Computed values

| crystal | system | method | remark | IAO partial charge on Br in the ground state [e] |
|---|---|---|---|---|
| SiO2/Si(001) | added Br atom (bonded to 1 Si at 2.22 Å; 0.8 Å into the amorphous SiO2 from the interface) at a Si dangling bond (backed by three Si, a model of the Pb1 centre) with added Br (charge 0; at the interface) in a stack | HSE06 | one small model of the interface | -0.18 |